DFT results

Compound & Symmetry & Theory & Paramagnetic Curie–Weiss temperature [K] \\
\hline
Cr$_4$V$_2$O$_9$ & P$\bar{3}$c1, No. 165 & r2SCAN & -135 \\
Cu$_3$MgFe$_4$O$_{12}$ & Im$\bar{3}$, No. 204 & r2SCAN & -248 \\